Compound; Space group; Case; observed; Functional; Remark; Result
Sc2Ba3O5Te; #123; -; -; r2SCAN; -; "theoretical density 5.62 g/cm³; formation energy with respect to competing phases -6 meV per atom; cohesive energy 6.00 eV atom⁻¹"
La2Mo3O12; C2/c; -; formation enthalpy = -4324 kJ/mol, or -2.636 eV/atom (monoclinic); r2SCAN; -; ΔEf -2.7 eV atom⁻¹
(30-31) Pt5Ca surface; #191; -; -; r2SCAN; -; work function Φ 4.6 eV
Fe8N; I4/mmm; (101) surface; -; r2SCAN; -; surface formation energy 2.4 J m⁻²
(110) AlCo2O4 surface; #74; -; -; r2SCAN; may be polar; surface formation energy 1.7 J m⁻²
Rh4Si5; #11; -; -; r2SCAN; -; magnetization M 0.0 μ_B/atom
(110) InCdAgSe3 surface; #20; -; -; r2SCAN; -; r2SCAN-calculated energy of nondissociative adsorption of H2 -0.05 eV
(100) GaCdON surface; #29; -; -; r²SCAN+rVV10; -; "semi-local DFT ionization potential (IP) 5.75 eV; E_vac − E_CBM (semilocal DFT) 4.89 eV"
(11-22) Hf5Si3N surface; #193; -; -; r2SCAN; on (11−22), with the saddle 0.87 eV below the gas; r2SCAN activation energy for H2O dissociation from the gas phase 0.00 eV
LiMgGaF6; P42nm; -; -; r²SCAN+rVV10; -; ΔEf -3.3 eV atom⁻¹
CaZn2F6; P-31m; -; -; r2SCAN; -; "theoretical density 4.06 g/cm³; formation energy with respect to competing phases 17 meV per atom; cohesive energy 4.27 eV atom⁻¹"
InNi2PbO6; #146; -; -; r2SCAN; -; ΔEf -1.2 eV atom⁻¹
ZnSc2Se4; Fd-3m; -; -; r2SCAN; -; B0 69 GPa
Nb3TiC3; #221; -; -; r2SCAN; -; volume per atom 12 Å³/atom
Ni2SbAsO6; #2; -; -; r²SCAN+U+rVV10; -; magnetization M 0.0 μ_B/atom
TiFePt2; I4/mmm; -; -; r2SCAN; -; "theoretical density 14.19 g/cm³; formation energy with respect to competing phases -22 meV per atom; cohesive energy 5.95 eV atom⁻¹; total DOS at the Fermi energy 0.53 per eV per atom"
BiLi2Na; #225; -; -; r²SCAN+rVV10; -; lowest formation energy of an AB + BA antisite defect pair 0.39 eV
CdTi; #129; -; -; PBEsol; -; ΔEf -0.1 eV atom⁻¹
AlTi3N4; Pm-3m; -; -; r2SCAN; metallic, and in good metals electrons carry most of the heat; "electronic contribution to the thermal conductivity at 300 K (Wiedemann–Franz law) 33.00 W m⁻¹ K⁻¹; Debye average elastic wave velocity (vm) 6.95 km s⁻¹; highest acoustic velocity v_max over all propagation directions 10.49 km s⁻¹; speed of the slowest acoustic mode in its slowest direction 6.25 km s⁻¹; polycrystalline acoustic impedance 53.0 MRayl; κ_min (Cahill, 300 K) 1.74 W m⁻¹ K⁻¹"
Sr3Al2O6; R-3c; -; Sr3Al2O6 (Pa-3): formation enthalpy = -3544.7 kJ/mol, or -3.3398 eV/atom (298 K); r²SCAN+rVV10; -; ΔEf -3.2 eV atom⁻¹
CuAg2PTe4; #82; Cu self-interstitial (Cu_i); -; the study of a defect (r²SCAN+rVV10, against HSE06's band edges); -; "defect formation energy for a midgap Fermi level, minimized over the allowed atomic chemical potentials 0.90 eV; ΔEf of the interstitial (EF at mid-gap, μ of the pure element) 0.76 eV"
Cd4TeSe2S; #121; against: CdTe; -; G0W0@r²SCAN; -; theoretical Eg^QP (G₀W₀) 1.77 eV
TlLaTe2; R-3m; -; -; r²SCAN+rVV10; -; "theoretical density 6.63 g/cm³; formation energy with respect to competing phases -5 meV per atom; cohesive energy 4.20 eV atom⁻¹"
CuPd48P15; #8; nonmagnetic calculation; -; r2SCAN; -; "theoretical density 9.98 g/cm³; cohesive energy 4.41 eV atom⁻¹; total DOS at the Fermi energy 0.317 per eV per atom"